{"compound": "monoclinic In2GaN3", "space_group": "#6", "method": "SOGGA11", "incompressibility [GPa]": 147}
{"compound": "rhombohedral Rb3YI6", "space_group": "#148", "method": "PBEsol", "incompressibility [GPa]": 9}